- TaTiSi2 (Cmmm), (100) surface, 7.1 Å film: revPBE (remark: doubtful) density of states within about 0.2 eV of the Fermi level 0.716 states/eV per atom
- V2CO2 (I-4m2), isolated sheet, 2 layers: PBE+D3(BJ) density of states within about 0.2 eV of the Fermi level 0.769 states/eV per atom, spin polarisation near the Fermi level 47.91 %, largest spin moment on one atom 0.416 μB
- 1T-PtSe2 (P-3m1), isolated sheet, 4 layers: PBE (remark: doubtful) density of states within about 0.2 eV of the Fermi level 0.173 states/eV per atom
- α-MoGe2, (1 0 0) surface plane, 6.3 Å film: PBEsol density of states within about 0.2 eV of the Fermi level 0.630 states/eV per atom